SevenNet-l3i5 (machine-learned potential) run on BiRuO₃ [No. 161] finished: G_Hill = 39.64 GPa, VRH-averaged elastic modulus E = 108.6 GPa, C11 = 235.4 GPa, C12 = 165.5 GPa, C13 = 113.0 GPa, C33 = 124.9 GPa
PET-OMat-S (machine-learned potential) run on K₄PtNi [No. 166] finished: G_Hill = 4.31 GPa, VRH-averaged elastic modulus E = 11.47 GPa, C11 = 16.82 GPa, C12 = 8.78 GPa, C13 = 8.91 GPa, C33 = 15.69 GPa
PET-OMAD-S+D3(BJ) (machine-learned potential) run on Bi4Sb4Se3S3Te6 [Pm] finished: G_Hill = 22.18 GPa, VRH-averaged elastic modulus E = 57.67 GPa, highest phonon frequency at q = 0 for the cell used in the calculation = 231.1 cm⁻¹, ΔE_mix vs. R3m Bi₂Sb₂S₃Te₃ and R3m Bi₂Sb₂Se₃Te₃ = 3.963 meV per atom, Poisson's ratio (Hill) = 0.300
PET-OMat-S (machine-learned potential) run on Al2InB3Sb5As [P1] finished: G_Hill = 35.82 GPa, VRH-averaged elastic modulus E = 89.75 GPa, highest phonon frequency at q = 0 for the cell used in the calculation = 535.6 cm⁻¹, ΔE_mix vs. Cm Al₂InB₃Sb₆ and Cm Al₂InB₃As₆ = -39.19 meV per atom, Poisson's ratio (Hill) = 0.253, estimated Vickers hardness (empirical correlation) = 5.409 GPa
SevenNet-0 (machine-learned potential) run on Co3NiCu2 [C2/m] finished: G_Hill = 51.99 GPa, VRH-averaged elastic modulus E = 142.2 GPa, Poisson's ratio (Hill) = 0.368, longitudinal sound speed in the polycrystalline material = 5.285 km s⁻¹, polycrystalline transverse sound velocity = 2.418 km s⁻¹, elastic Debye temperature θ_D = 361.7 K
DFT (r2SCAN) run on CsCl-type FeCo finished: G_Hill = 116.8 GPa, VRH-averaged elastic modulus E = 293.1 GPa, highest spin moment of any atom = 3.039 μ_B, alloy formation energy referenced to the Im3̄m phases of iron and cobalt = -211.1 meV per atom, Poisson's ratio (Hill) = 0.255, longitudinal sound speed in the polycrystalline material = 6.518 km s⁻¹; vs experiment: ordered moment = 3.05 μB (ordered CsCl type, for Fe, approximate)
SevenNet-0 (machine-learned potential) run on Sr₂CoNiO₅ [No. 123] finished: G_Hill = 39.78 GPa, VRH-averaged elastic modulus E = 105.2 GPa, C11 = 171.4 GPa, C12 = 34.09 GPa, C13 = 73.59 GPa, C33 = 201.4 GPa
MACE-MPA-0 (machine-learned potential) run on ordered CeP₀.₅As₀.₅ [No. 166] finished: G_Hill = 45.99 GPa, VRH-averaged elastic modulus E = 111.7 GPa, C11 = 123.1 GPa, C12 = 28.33 GPa, C13 = 44.03 GPa, C33 = 106.3 GPa
DFT (PBEsol) run on Ba₃SnO₅ [No. 140] finished: G_Hill = 34.99 GPa, VRH-averaged elastic modulus E = 89.51 GPa, C11 = 105.8 GPa, C12 = 32.55 GPa, C13 = 54.75 GPa, C33 = 121.0 GPa
PET-MAD-S 1.6+D3(BJ) (machine-learned potential) run on Sn4S7Se [Pm] finished: G_Hill = 22.18 GPa, VRH-averaged elastic modulus E = 56.01 GPa, Poisson's ratio (Hill) = 0.263
MACE-MPA-0+D3(BJ) (machine-learned potential) run on Y₂TaSbO₈ [No. 3] finished: G_Hill = 65.85 GPa, VRH-averaged elastic modulus E = 168.9 GPa, highest phonon frequency at q = 0 for the cell used in the calculation = 781.3 cm⁻¹, ΔE_mix vs. P2/c YTaO₄ and P2/c YSbO₄ = 4.058 meV per atom, Poisson's ratio (Hill) = 0.282, longitudinal sound speed in the polycrystalline material = 5.708 km s⁻¹
PET-OMat-S (machine-learned potential) run on Cd4Hg2S3Se3 [P3m1] finished: G_Hill = 15.61 GPa, VRH-averaged elastic modulus E = 42.17 GPa, C11 = 72.76 GPa, C12 = 36.11 GPa, C13 = 31.59 GPa, C33 = 78.87 GPa